- the aqueous cleavage of the Si-C bond of Si(OSiH3)(OH)2-CH3 (a cluster model of a low-k organosilicate) by H3PO4, 3 further explicit waters, etchant at 1 mol/L, direct path with no adduct: B3LYP-D4/C-PCM (remark: this method missed its lab check; a lower path may exist) ΔG(lower → upper point) at T = 25 °C using the barrier-determining pair from ωB97M-V 197.2 kJ/mol
- Si-O scission of Si(C(CH3)3)(OH)2-OSiH3 by HF2⁻, aqueous phase, low-k or silane-monolayer cluster model, associative attack at 1 molar etchant, with 3 more water molecules included explicitly: B3LYP-D4/C-PCM (remark: this method missed its lab check) ΔG(lower → upper point) at T = 25 °C using the barrier-determining pair from ωB97M-V 80.4 kJ/mol
- wet-etch scission of the Si-Si bond of the Si-rich SiN_x model cluster Si(NH2)3-SiH3 by OH⁻, associative attack at 1 molar etchant, with 3 more water molecules included explicitly: B3LYP-D4/C-PCM (remark: this method missed its lab check) ΔG(lower → upper point) at T = 25 °C using the barrier-determining pair from ωB97M-V 67.5 kJ/mol
- the aqueous cleavage of the Si-O bond of Si(OH)3-OSi(OH)2F (a cluster model of SiO2) by F⁻, 3 further explicit waters, etchant at 1 mol/L, associative path: B3LYP-D4/C-PCM (remark: this method missed its lab check) ΔG(lower → upper point) at T = 25 °C using the barrier-determining pair from ωB97M-V 63.0 kJ/mol